Calculated properties

## β-N₄Si₃, Fe_Si defect, charge 0, spin 2, about Cs symmetry, nucleus: N with 3 Si at 1.73 to 1.74 Å, 4.45 Å from the atom with the most spin
r²SCAN on HSE06 geometries results
remark: the ground state is unsure
C_Q(¹⁴N): -2.09 MHz
Voronoi spin population of the atom: -0.020 electrons